phonons alone in r2SCAN, at 300 K run on tetragonal Zr4InGe7 (I-4m2, no. 119) finished: electron mean free path λ at room temperature (r2SCAN, with any SOC correction) = 11.3 nm, phonon contribution to the electrical resistivity at room temperature = 33.45 μΩ·cm
phonons alone in r2SCAN, at 300 K run on TiMo7 (Im-3m) finished: electron mean free path λ at room temperature (r2SCAN, with any SOC correction) = 16.8 nm, phonon contribution to the electrical resistivity at room temperature = 5.62 μΩ·cm
phonons alone in r2SCAN, at 300 K run on A15 Mo3Al finished: electron mean free path λ at room temperature (r2SCAN, with any SOC correction) = 7.3 nm, phonon-limited electrical resistivity at room temperature (r2SCAN, including any spin-orbit correction) = 21.40 μΩ·cm
the Boltzmann equation for a metal (on r2SCAN's electron-phonon coupling, with PBEsol's spin-orbit correction) run on Sn4SbTe7 (P-3m1) finished: electron mean free path λ at room temperature (r2SCAN, with any SOC correction) = 2.4 nm, phonon-limited electrical resistivity at room temperature (r2SCAN, including any spin-orbit correction) = 166.37 μΩ·cm, ρ(300 K) for 8 nm × 8 nm wire (r2SCAN, SOC-corrected where applicable) = 142.0 μΩ·cm, τ_Drude(300 K) = 5.87 fs, resistivity anisotropy ρ_max/ρ_min (r2SCAN, with any spin-orbit correction) = 2.83, r2SCAN electron-phonon resistivity at room temperature in the lowest-resistivity direction, including any SOC correction = 130.53 μΩ·cm
the Boltzmann equation for a metal (on r2SCAN's electron-phonon coupling, with PBEsol's spin-orbit correction) run on orthorhombic HfTa3Ga2 (Fmm2, no. 42) finished: electron mean free path λ at room temperature (r2SCAN, with any SOC correction) = 4.3 nm, phonon contribution to the electrical resistivity at room temperature = 43.24 μΩ·cm, ρ(300 K) for 8 nm × 8 nm wire (r2SCAN, SOC-corrected where applicable) = 32.5 μΩ·cm, r2SCAN Drude scattering time τ of electrons at room temperature, including any SOC correction = 8.9 fs, resistivity anisotropy ρ_max/ρ_min (r2SCAN, with any spin-orbit correction) = 2.47, r2SCAN electron-phonon resistivity at room temperature in the lowest-resistivity direction, including any SOC correction = 26.11 μΩ·cm
the Boltzmann equation for a metal (on r2SCAN's electron-phonon coupling, with PBEsol's spin-orbit correction) run on monoclinic Ta2NbC2 (C2/c, no. 15) finished: electron mean free path λ at room temperature (r2SCAN, with any SOC correction) = 7.4 nm, phonon-limited electrical resistivity at room temperature (r2SCAN, including any spin-orbit correction) = 21.51 μΩ·cm, ρ(300 K) for 8 nm × 8 nm wire (r2SCAN, SOC-corrected where applicable) = 40.5 μΩ·cm, τ_Drude(300 K) = 13.0 fs, resistivity anisotropy ρ_max/ρ_min (r2SCAN, with any spin-orbit correction) = 4.77, r2SCAN electron-phonon resistivity at room temperature in the lowest-resistivity direction, including any SOC correction = 10.53 μΩ·cm
the Boltzmann equation for a metal (on r2SCAN's electron-phonon coupling, with PBEsol's spin-orbit correction) run on Hf4BN3 (Pm-3m) finished: electron mean free path λ at room temperature (r2SCAN, with any SOC correction) = 6.3 nm, phonon contribution to the electrical resistivity at room temperature = 22.55 μΩ·cm, ρ(300 K) for 8 nm × 8 nm wire (r2SCAN, SOC-corrected where applicable) = 33.5 μΩ·cm, r2SCAN Drude scattering time τ of electrons at room temperature, including any SOC correction = 6.8 fs, resistivity anisotropy ρ_max/ρ_min (r2SCAN, with any spin-orbit correction) = 1.00, r2SCAN electron-phonon resistivity at room temperature in the lowest-resistivity direction, including any SOC correction = 22.55 μΩ·cm
phonons alone in r2SCAN, at 300 K run on orthorhombic Ca2CuNiN2 (Pmmm, no. 47) finished: electron mean free path λ at room temperature (r2SCAN, with any SOC correction) = 65.4 nm, phonon contribution to the electrical resistivity at room temperature = 3.87 μΩ·cm
phonons alone in r2SCAN, at 300 K run on Nb2InC MAX phase (P63/mmc) finished: electron mean free path λ at room temperature (r2SCAN, with any SOC correction) = 6.5 nm, phonon-limited electrical resistivity at room temperature (r2SCAN, including any spin-orbit correction) = 24.01 μΩ·cm
the Boltzmann equation for a metal (on r2SCAN's electron-phonon coupling, with PBEsol's spin-orbit correction) run on cubic ThB12 (thorium dodecaboride) (Fm-3m, no. 225) finished: electron mean free path λ at room temperature (r2SCAN, with any SOC correction) = 24.3 nm, phonon-limited electrical resistivity at room temperature (r2SCAN, including any spin-orbit correction) = 6.09 μΩ·cm, ρ(300 K) for 8 nm × 8 nm wire (r2SCAN, SOC-corrected where applicable) = 15.6 μΩ·cm, r2SCAN Drude scattering time τ of electrons at room temperature, including any SOC correction = 23.4 fs, resistivity anisotropy ρ_max/ρ_min (r2SCAN, with any spin-orbit correction) = 1.00, r2SCAN electron-phonon resistivity at room temperature in the lowest-resistivity direction, including any SOC correction = 6.09 μΩ·cm
phonons alone in r2SCAN, at 300 K run on tetragonal YPd4As2 (P4_2/mnm, no. 136) finished: electron mean free path λ at room temperature (r2SCAN, with any SOC correction) = 3.6 nm, phonon contribution to the electrical resistivity at room temperature = 51.01 μΩ·cm
phonons alone in r2SCAN, at 300 K run on C40 titanium disilicide finished: electron mean free path λ at room temperature (r2SCAN, with any SOC correction) = 9.7 nm, phonon-limited electrical resistivity at room temperature (r2SCAN, including any spin-orbit correction) = 13.66 μΩ·cm
phonons alone in r2SCAN, at 300 K run on orthorhombic La2Cu4Zn5 (Fmmm, no. 69) finished: electron mean free path λ at room temperature (r2SCAN, with any SOC correction) = 5.5 nm, phonon-limited electrical resistivity at room temperature (r2SCAN, including any spin-orbit correction) = 32.30 μΩ·cm
phonons alone in r2SCAN, at 300 K run on orthorhombic YNiSi2 (Cmcm, no. 63) finished: electron mean free path λ at room temperature (r2SCAN, with any SOC correction) = 8.6 nm, phonon contribution to the electrical resistivity at room temperature = 18.07 μΩ·cm
phonons alone in r2SCAN, at 300 K run on NbNiSi (Pnma) finished: electron mean free path λ at room temperature (r2SCAN, with any SOC correction) = 3.1 nm, phonon-limited electrical resistivity at room temperature (r2SCAN, including any spin-orbit correction) = 70.18 μΩ·cm
phonons alone in r2SCAN, at 300 K run on monoclinic Sc6N5 (C2/m, no. 12) finished: electron mean free path λ at room temperature (r2SCAN, with any SOC correction) = 14.7 nm, phonon contribution to the electrical resistivity at room temperature = 18.74 μΩ·cm
phonons alone in r2SCAN, at 300 K run on rhombohedral BaCu2Ga (R-3m, no. 166) finished: electron mean free path λ at room temperature (r2SCAN, with any SOC correction) = 6.4 nm, phonon contribution to the electrical resistivity at room temperature = 22.14 μΩ·cm
the Boltzmann equation for a metal (on r2SCAN's electron-phonon coupling, with PBEsol's spin-orbit correction) run on V2SnC MAX phase (P6_3/mmc, no. 194) finished: electron mean free path λ at room temperature (r2SCAN, with any SOC correction) = 4.5 nm, phonon contribution to the electrical resistivity at room temperature = 25.15 μΩ·cm, ρ(300 K) for 8 nm × 8 nm wire (r2SCAN, SOC-corrected where applicable) = 28.6 μΩ·cm, r2SCAN Drude scattering time τ of electrons at room temperature, including any SOC correction = 8.7 fs, resistivity anisotropy ρ_max/ρ_min (r2SCAN, with any spin-orbit correction) = 2.27, r2SCAN electron-phonon resistivity at room temperature in the lowest-resistivity direction, including any SOC correction = 20.46 μΩ·cm
phonons alone in r2SCAN, at 300 K run on tetragonal Nb5Cu4Si4 (I4/m, no. 87) finished: electron mean free path λ at room temperature (r2SCAN, with any SOC correction) = 8.3 nm, phonon-limited electrical resistivity at room temperature (r2SCAN, including any spin-orbit correction) = 35.77 μΩ·cm
phonons alone in r2SCAN, at 300 K run on rock-salt titanium(III) nitride (Fm-3m, no. 225) finished: electron mean free path λ at room temperature (r2SCAN, with any SOC correction) = 3.8 nm, phonon-limited electrical resistivity at room temperature (r2SCAN, including any spin-orbit correction) = 16.33 μΩ·cm
phonons alone in r2SCAN, at 300 K run on rhombohedral Y2AsS (R-3m, no. 166) finished: electron mean free path λ at room temperature (r2SCAN, with any SOC correction) = 9.8 nm, phonon-limited electrical resistivity at room temperature (r2SCAN, including any spin-orbit correction) = 17.63 μΩ·cm
phonons alone in r2SCAN, at 300 K run on orthorhombic Zr3CdO (Cmcm, no. 63) finished: electron mean free path λ at room temperature (r2SCAN, with any SOC correction) = 3.6 nm, phonon contribution to the electrical resistivity at room temperature = 51.82 μΩ·cm
phonons alone in r2SCAN, at 300 K run on monoclinic Mo2As3 (C2/m, no. 12) finished: electron mean free path λ at room temperature (r2SCAN, with any SOC correction) = 3.3 nm, phonon-limited electrical resistivity at room temperature (r2SCAN, including any spin-orbit correction) = 120.09 μΩ·cm
the Boltzmann equation for a metal (on r2SCAN's electron-phonon coupling, with PBEsol's spin-orbit correction) run on AuGeTe (Pmn21) finished: electron mean free path λ at room temperature (r2SCAN, with any SOC correction) = 6.5 nm, phonon-limited electrical resistivity at room temperature (r2SCAN, including any spin-orbit correction) = 42.06 μΩ·cm, ρ(300 K) for 8 nm × 8 nm wire (r2SCAN, SOC-corrected where applicable) = 33.8 μΩ·cm, r2SCAN Drude scattering time τ of electrons at room temperature, including any SOC correction = 9.4 fs, electrical resistivity anisotropy ratio (max/min) = 23.40, lowest principal resistivity ρ_min at room temperature (phonon scattering only) = 22.92 μΩ·cm